DFT results

* MoF<sub>6</sub>-adsorbed hydroxylated bixbyite Y<sub>2</sub>O<sub>3</sub> (111) surface, 3.1 bridging OH groups/nm², coverage 0.52 per nm², intact: r2SCAN+rVV10 (remark: a bond of the surface opens) shortest bond from adsorbate F to surface Y 2.39 Å, shortest bond from adsorbate Mo to surface O 1.71 Å, largest change in Mo-F bond length on adsorption 0.280 Å
* slab of AlN(10-10) with one OH adsorbed at each top-layer Al site and one H at each top-layer N site, etch step *Al + *OH + HF(g) → *Al-F + H2O(g) (HF turning OH into H2O), 0.93 nm² cell: transition-state theory on rev-vdW-DF2//r2SCAN+rVV10 (remark: not checked against measurements; the surface is metastable, as it has a lower form) log10 of the rate of crossing the barrier in s⁻¹ (from the gas at 1 Torr, per free site, 600 °C) 4.3, log10 of the rate constant of crossing the barrier in s⁻¹ (from the adsorbed state, 25 °C) 7.8, log10 of the rate constant of crossing the barrier in s⁻¹ (from the adsorbed state, 250 °C) 9.7, log10 of the rate constant of crossing the barrier in s⁻¹ (from the adsorbed state, 600 °C) 10.7
* α-Al<sub>2</sub>O<sub>3</sub>, nitrogen-for-oxygen substitution next to an oxygen-site vacancy, charge +2, spin 1/2, about C1 symmetry, nucleus: Al with 5 O at 1.86 to 1.97 Å and 1 N at 2.00 Å, 2.0 Å from the atom with the most spin: PBEsol on HSE06 geometries (remark: the isotropic part lacks core polarization) isotropic ²⁷Al hyperfine coupling a -7.98 MHz, axial ²⁷Al hyperfine coupling b (A∥ = a + 2b) 2.22 MHz
* ZrSiO4 [I41/amd], vacancy of O, charge -1, spin 1/2, about Cs symmetry, nucleus: Zr with 7 O at 2.11 to 2.29 Å, 3.56 Å from the atom with the most spin: DD-PBE0 on HSE06 geometries (remark: hardly checked against measurements for such a metal; much of the isotropic part may be the PAW potential's error; the isotropic part is numerically unsure by about 3 MHz; the orbital term is left out, and may be large; the isotropic part lacks core polarization) isotropic ⁹¹Zr hyperfine coupling a 5.12 MHz
* MgO(100) slab with 5.7 HCl per nm² adsorbed on its originally bare surface, 1.41 nm² cell: rev-vdW-DF2//r2SCAN+rVV10 (remark: a rebuilt layer, which a real surface needn't reach) shift of the vacuum level from the unmodified surface (against the potential deep in the slab) 2.41 eV
* clean SrO-terminated (001) surface of tetragonal SrTiO<sub>3</sub>, etch step *OH + *OH → *O + H2O(g) (H2O forming from OH and a neighbouring OH; once the site has reacted with 2 HBr), 1.21 nm² cell: RPBE//r2SCAN+rVV10 (remark: not checked against measurements; a higher saddle may lie on the way; the initial surface may have a lower form; the saddle covers only a later part of the step) activation barrier 0.34 eV, overall barrier (largest rise from any state to a later one, desorption included) 0.93 eV
* Mg-doped Ir(111) (one substitutional dopant, site 2.2 Å below the surface): RPBE on rescaled rev-vdW-DF2 geometries (remark: the same calculation in rev-vdW-DF2 missed its lab check on pure metals) substitution energy (Mg taken from solid Mg, Ir returned to solid Ir) -1.00 eV, segregation energy (from the like site 4.4 Å deep, negative if this site is favored) -0.52 eV
* gas-phase reaction HfCp2Cl2 + SiH(OSiH3)3 → Hf(Si(OSiH3)3)Cp2Cl + HCl, second reactant: a molecular model of a hydride; surface modeled: silica: transition-state theory with Eckart tunneling on r2SCAN-D4//ωB97X-D3(BJ) (remark: not checked against measurements) log10 of the rate constant in cm³ molecule⁻¹ s⁻¹ (100 °C, high-pressure limit) -42.9, log10 of the rate constant in cm³ molecule⁻¹ s⁻¹ (200 °C, high-pressure limit) -37.4, log10 of the rate constant in cm³ molecule⁻¹ s⁻¹ (300 °C, high-pressure limit) -33.7, log10 of the rate constant in cm³ molecule⁻¹ s⁻¹ (400 °C, high-pressure limit) -31.1
* β-Si<sub>3</sub>N<sub>4</sub>(0001) terminated with 6.0 NH<sub>2</sub> and 6.0 NH groups per nm², reaction N-H* + SiMe2(NMe2)2 → N-SiMe(NMe2)2* + CH4 (first ligand exchange), 1.50 nm² cell: transition-state theory on HSE06-D3(BJ)//r2SCAN+rVV10 (remark: r2SCAN+rVV10 missed its lab check on barriers) log10 of the rate constant of crossing the barrier in s⁻¹ (from the adsorbed state, 100 °C) -22.7, log10 of the rate constant of crossing the barrier in s⁻¹ (from the adsorbed state, 200 °C) -15.4, log10 of the rate constant of crossing the barrier in s⁻¹ (from the adsorbed state, 300 °C) -10.7, log10 of the rate constant of crossing the barrier in s⁻¹ (from the adsorbed state, 400 °C) -7.3
* W [#229], freestanding 0.8-nm-diameter nanowire oriented along the [110] direction, 14 atoms per repeat: r²SCAN (remark: magnetic here, unlike the bulk, perhaps spuriously; functionals differ widely on its moments; another spin state competes) density of states at the Fermi level 0.828 states/(eV atom)
* S vacancy near the a-Al<sub>2</sub>O<sub>3</sub>/monolayer-MoS<sub>2</sub> interface, 1.5 Å into the monolayer MoS2 from interface 1, total charge 0, reaction: the S vacancy + H2 → 2 H on its cations: r2SCAN+rVV10 + harmonic transition-state theory (remark: one path at one site in one model; a lower spin state wasn't relaxed; only H's modes are counted; no tunnelling; not checked against measurements) kinetic isotope effect on the forward rate, hydrogen over deuterium (at 125 °C) 1.5, kinetic isotope effect on the forward rate, hydrogen over deuterium (at 400 °C) 1.6, kinetic isotope effect on the reverse rate, hydrogen over deuterium (at 125 °C) 1.0, kinetic isotope effect on the reverse rate, hydrogen over deuterium (at 400 °C) 1.1
* bond scission of adsorbed CH<sub>2</sub>CN that gives CHCN* and H* on cobalt (0001): rev-vdW-DF2 (remark: this method missed its lab check) activation barrier from the adsorbed reactant 0.84 eV